Crystal & Space group & System & Method & Remark & Result \\
\hline
Ti5Si3 & P63/mcm & randomly placed Ti vacancies, 6.2 per 100 lattice sites, or 10% of the Ti sites, begun with parallel moments & GGA-PBEsol & relaxed without spin & density 4.19 g/cc; (V − V_perfect)/V_perfect at equal number of lattice sites (uncertainty ≥ 0.5 pp) -1.4 % \\
RhF* → Rh* + F* on Zn-precovered Rh(111) (11.9 Zn/nm²) & - & cell cross-section 1.01 nm^2 & optB88-vdW//rev-vdW-DF2 & the same calculation in rev-vdW-DF2 missed its lab check on clean surfaces' barriers & activation barrier relative to the adsorbed reactant 0.14 eV; E_TS(covered) − E_TS(clean), both relative to the gas phase -1.98 eV \\